First-principles data

* Ti$_{3}$C$_{2}$Si [P6$_{3}$/mmc, No. 194], (0001) in-plane biaxial strain of +2.4%: r2SCAN meta-GGA N(E) within ~0.4 eV of E$_{F}$ 0.300 states/eV per atom